reaction Hf(NH3)Cl4* → Hf(HCl)(NH2)Cl3* on HfN(100) by non-spin-polarized r2SCAN+rVV10//rev-vdW-DF2 (remark: the same calculation in rev-vdW-DF2 missed its lab check; these minima needn't be the lowest) → forward barrier from the local minimum just before the transition state 0.565 eV, reverse barrier from the local minimum just after the transition state 0.017 eV
reaction AlCl* + H* → Al* + HCl* on θ-CuAl2(101) by non-spin-polarized r2SCAN+rVV10//rev-vdW-DF2 (remark: the same calculation in rev-vdW-DF2 missed its lab check; these minima needn't be the lowest) → forward barrier from the local minimum just before the transition state 1.463 eV, reverse barrier from the local minimum just after the transition state 0.241 eV
reaction SiClI* → SiI* + Cl* on NiSi(010) by non-spin-polarized r2SCAN+rVV10//rev-vdW-DF2 (remark: the same calculation in rev-vdW-DF2 missed its lab check; these minima needn't be the lowest) → forward barrier from the local minimum just before the transition state 0.559 eV, reverse barrier from the local minimum just after the transition state 0.396 eV
SiHSi* → SiH* + Si* on Rh(100) by non-spin-polarized r2SCAN+rVV10//rev-vdW-DF2 (remark: the same calculation in rev-vdW-DF2 missed its lab check; these minima needn't be the lowest) → forward barrier from the local minimum just before the transition state 1.145 eV, reverse barrier from the local minimum just after the transition state 1.280 eV